Calculated properties

Within HSE06, MgNiY2 (P4/mmm) (with the lattice vectors of Y2NiZn) is found to have a calculated energy gap of 0.0 eV.